Simulation summary

1. monoclinic Hg2CdMg3S6 [No. 12]: HSE06 hybrid DFT (remark: doubtful: it includes the strain energy of another functional's geometry) formation energy referenced to the R-3m phases of MgHgS2 and MgCdS2 -1.553 meV/atom